Simulation summary

compound & symmetry & case & functional & remark & ω_max(Γ) [1/cm] \\
\hline
Ti2Co5NiAl4 & I4/mmm & - & PET-OMat-S (machine-learned potential) & without LO-TO splitting & 357 \\
TbPd4Au & F-43m, No. 216 & - & SevenNet-0 (machine-learned potential) & without LO-TO splitting & 275 \\
MnNi2Al3 & P4/mmm, No. 123 & - & DFT-PBEsol & not the ground state; without LO-TO splitting & 359 \\
C4H10Br2CuN10 & P-1 & at 2 GPa & r²SCAN+D3(BJ) & without LO-TO splitting & 3458 \\